| Formula | Space group | System | Method | Remark | Result |
|---|---|---|---|---|---|
| 2H-Ge | - | uniaxial strain ε = +0.5% along [112̄0] | DFT-HSE06 | - | calculated energy band gap 0.22 eV |
| α-CW₂ | P3̄m1, #164 | biaxially strained by +1.6% in the (0001) plane | DFT-PBEsol | - | lattice strain perpendicular to the (0001) planes -1.490 % |
| monoclinic CuH₂KO₂ | C2, #5 | at 2.5 GPa | PBE+D3(BJ) | - | me* 0.81 m₀ |
| cubic Al₂CoTi | Fm3̄m, #225 | - | DFT-PBE | - | frequency of the lowest Γ-point optical mode (negative values denote imaginary frequencies) 138.0 1/cm |
| O1-NiO₂ | - | biaxially strained by -1.5% in the (0001) plane | PBE+D3(BJ) | - | strain-induced change in total energy 5.830 meV atom⁻¹; average in-plane stress (σxx + σyy)/2 (tensile > 0) -6.046 GPa |
| InSbSeTe₂ | - | sheet | HSEsol | doubtful | valence band maximum below the vacuum level 5.91 eV |
| monoclinic Hf₂O₈SiZr | Cm, #8 | at 10 GPa | GLLB-SC | doubtful | me* 2.80 m₀ |
| Fe2PtNi | Pmmm | +1.6% biaxial strain in the (010) plane | DFT (LDA) | - | density of states within about 0.2 eV of the Fermi energy 0.751 states/eV per atom; Fermi velocity averaged over the Fermi surface 3.383 10⁵ m/s; spin polarization near EF -34.02 %; largest local magnetic moment (spin contribution) 2.590 μ_B |
| orthorhombic Hf₂Mg₃O₇ | Cmc2₁, #36 | biaxially strained by +4.5% in the (001) plane | DFT-PBEsol | - | strain-induced change in total energy 33.90 meV atom⁻¹; average in-plane stress (σxx + σyy)/2 (tensile > 0) 9.533 GPa |
| Mg2Hg2OF6 | Pmmn | - | SevenNet-l3i5 (machine-learned potential) | - | cell volume per atom 13.5 Å³/atom |
| orthorhombic Be₂CoCr₂ | Pnnm, #58 | - | DFT-PBE | - | cell parameter a 7.677 Å; lattice parameter b 10.49 Å; lattice constant c 2.452 Å |
| LuInAsCl | - | sheet | PBE0@PBE | - | calculated minimum direct energy gap 3.543 eV |
| NaLaHf2O6 | P4/mmm | - | TPSS | doubtful | hole effective mass mh* harmonically averaged over directions 1.633 m₀ |
| Ba8As4OH2 | I4/mmm | -0.5% uniaxial strain along [001] | DFT-PBEsol | - | strain-induced change in total energy 0.176 meV atom⁻¹; stress along the uniaxial loading direction (positive for tension) -0.383 GPa |
| orthorhombic FeO₄RbTi | Imm2, #44 | - | PBE+U | - | cell volume per atom 19.8 Å³/atom |
| rhombohedral Co₂Fe₃Pd₂ | R3m, #160 | uniaxial [0001] strain of -3.6%, laterally clamped | DFT (LDA) | - | density of states within about 0.2 eV of the Fermi energy 1.589 states/eV per atom; spin polarization near EF 6.65 %; largest local magnetic moment (spin contribution) 2.294 μ_B; strain-induced change in total energy 18.13 meV atom⁻¹; stress along the uniaxial loading direction (positive for tension) -13.94 GPa |